- thallous triiodide(001) [Pnma, No. 62], 14.4 Å thick film: optPBE-vdW (remark: doubtful: it includes the strain energy of another functional's geometry) surface energy γ 0.2 J m-2
- Zr5Mo [P4/mmm], (110) surface, 9.3 Å film: r2SCAN+SOC surface energy γ 1.6 J m-2
- La6NO5(010) [C2/m, No. 12], 5.4 Å thick film: GGA-PBEsol surface energy γ 1.4 J m-2
- CaMgNi2In4 [Amm2], (010) surface, 10.5 Å film: r²SCAN surface energy γ 1.1 J m-2
- HfZrMoIr intermetallic [F-43m, No. 216], (110) surface plane, 6.9 Å thick film: r²SCAN surface energy γ 2.5 J m-2
- SrPdAuSi2 (strontium palladium gold silicide) [I-4m2, No. 119], (100) surface plane, 8.7 Å thick film: PET-MAD-S 1.6 (machine-learned potential) surface energy γ 1.0 J m-2
- ferrous niobate(010) [C2/m, No. 12], 5.6 Å thick film: HSE surface energy γ 0.9 J m-2
- MgTm intermetallic [Pm-3m, No. 221], (110) surface plane, 5.4 Å thick film: PBEsol+SOC surface energy γ 0.8 J m-2
- Sr2GeNAs [P21/m], (010) surface, 7.9 Å film: LDA (remark: doubtful: it includes the strain energy of another functional's geometry) surface energy γ 0.7 J m-2
- RuRh2Pt intermetallic [P4mm, No. 99], (110) surface plane, 3.8 Å thick film: LDA (remark: doubtful: it includes the strain energy of another functional's geometry) surface energy γ 3.2 J m-2
- arsenopyrite-type FeAsTe(100), 11.2 Å thick film: SevenNet-l3i5 (machine-learned potential) surface energy γ 0.6 J m-2
- LaYInGa intermetallic [F-43m, No. 216], (110) surface plane, 10.5 Å thick film: optB88-vdW (remark: doubtful: it includes the strain energy of another functional's geometry) surface energy γ 1.0 J m-2
- Ir2Co2NiAl5 [P2/m], (110) surface, 10.6 Å film: r²SCAN surface energy γ 2.8 J m-2
- Co2PdNi4 intermetallic [R-3m, No. 166], (11-20) surface plane, 3.8 Å thick film: MACE-MPA-0 (machine-learned potential) surface energy γ 2.1 J m-2
- WMo10 intermetallic [C2/m, No. 12], (100) surface plane, 4.8 Å thick film: HSE (remark: doubtful: it includes the strain energy of another functional's geometry) surface energy γ 3.4 J m-2
- Ba4As2O [I4mm], (100) surface, 12.6 Å film: MACE-MPA-0 (machine-learned potential) surface energy γ 0.4 J m-2
- InSnBr3 [R-3], (11-20) surface, 7.8 Å film: MACE-MPA-0 (machine-learned potential) surface energy γ 0.1 J m-2
- InGa2AlP4 [P3m1], (11-20) surface, 3.9 Å film: r2SCAN+SOC (remark: doubtful: it includes the strain energy of another functional's geometry) surface energy γ 0.6 J m-2
- Bi3AsS3(010) [P21/m, No. 11], 10.3 Å thick film: PET-MAD-S 1.6 (machine-learned potential) surface energy γ 0.5 J m-2
- Hf5Co4Pd intermetallic [P4/mmm, No. 123], (110) surface plane, 8.8 Å thick film: vdW-DF2 (remark: doubtful: it includes the strain energy of another functional's geometry) surface energy γ 1.5 J m-2
- GdCuCd intermetallic [P-62m, No. 189], (10-10) surface plane, 12.8 Å thick film: CHGNet 0.3.0 (machine-learned potential) surface energy γ 0.8 J m-2
- BaRh2In intermetallic [P63/mmc, No. 194], (10-10) surface plane, 12.0 Å thick film: HISS (remark: doubtful: it includes the strain energy of another functional's geometry) surface energy γ 1.1 J m-2
- CsAc2F7 (cesium actinium fluoride) [Cmmm, No. 65], (100) surface plane, 11.6 Å thick film: r2SCAN+SOC (remark: doubtful: it includes the strain energy of another functional's geometry) surface energy γ 0.4 J m-2
- Hf5TiN5 [C2/m], (100) surface, 4.7 Å film: HSE (remark: doubtful: it includes the strain energy of another functional's geometry) surface energy γ 3.1 J m-2